the orthorhombic VBaS3 (010) surface (22.8 Å thick) was studied in HSEsol, where its net magnetic moment μ equals 0.17 μB per atom. Within SCAN+rVV10, Nb2CrFe2Ru (space group C2/m) (remark: doubtful) is found to have a net magnetic moment μ of 0.40 μB per atom. Within DFT (PBEsol), AgCo2Ir (space group R-3m, no. 166) is found to have a net magnetic moment μ of 0.82 μB per atom. the Hf3Co2Ge4 (010) surface (space group C2/m, no. 12) (7.9 Å thick) was studied in DFT-LDA, where its net magnetic moment μ equals 0.09 μB per atom. the ZnGdAsO (100) surface (space group P4/nmm, no. 129) (7.9 Å thick) was studied in DFT (PBEsol), where its net magnetic moment μ equals 1.75 μB per atom. Ni3Pd2Co2 (space group Imm2, no. 44) was studied in r2SCAN+rVV10, where its net magnetic moment μ equals 0.99 μB per atom. VZrHfS6 (space group Cm, no. 8) was studied in DFT-LDA, where its net magnetic moment μ equals 0.11 μB per atom. Fe5Si2Ge (space group I4/mmm, no. 139) was studied in WC, where its net magnetic moment μ equals 0.47 μB per atom.